DFT results

DFT-PBEsol gives the neutral P vacancy (VP) (site 3 of 3) in In$_{4}$Ga$_{2}$P$_{3}$As$_{3}$ (Cm) (36-atom cell, from the pure elements) (remark: doubtful) a formation energy of 2.3 eV.